Simulation summary

PBEsol run on H2MnFeO4 (Pmc21) finished: atomic volume = 8.0 Å^3/atom
MACE-MPA-0 (machine-learned potential) run on CeLaZn4 (#44) finished: Voigt–Reuss–Hill shear modulus = 19.82 GPa, E_Hill = 52.26 GPa
SevenNet-0 (machine-learned potential) run on AgNbWO6 (R3) (remark: without LO-TO splitting) finished: highest phonon wavenumber at q = 0 (without LO–TO splitting) = 938 cm-1
GLLB-SC run on ordered Hf0.5Ti0.5GeO4 (#6), +2.4% axial strain along [010] at fixed cross-section (remark: doubtful) finished: electron effective mass m* = 6.34 m0
MACE-MPA-0 (machine-learned potential) run on CN2V3 (#155) finished: atomic volume = 9.1 Å^3/atom
PBEsol run on Al4PAs2Sb (Cm) (remark: doubtful) finished: electron effective mass m* = 0.32 m0
PBEsol run on Al2Ga2GeO8 (#12), in the unit cell of Ga2Al2SiO8 finished: static ε_r = 9.4
revPBE+D3(BJ)-ATM run on O4SbSc (#82) finished: electron effective mass m* = 1.28 m0
SevenNet-l3i5 (machine-learned potential) run on FO4Tl (#216) finished: atomic volume = 18.3 Å^3/atom
PBEsol run on fluorite-type CoSi2 (#225), at a pressure of 4 GPa finished: mass density = 5.200 g/cm³, average nearest-neighbor distance ⟨d_NN⟩ = 2.285 Å, minimum distance from Co to any other atom = 2.285 Å; vs experiment: CoSi2 (Fm-3m) at ambient pressure: density 4.9 g/cm³ (300 K)
AM05 run on ilmenite-type MgMnO3 (remark: not the ground state) finished: magnetic moment = 0.60 Bohr magnetons per atom
PET-OMAD-S (machine-learned potential) run on ordered Si2.5Ge0.5C2 (#8), +1% axial strain along [100] at fixed cross-section finished: strain energy E_s = 1.476 meV per atom, axial stress under uniaxial loading (tensile positive) = 3.853 GPa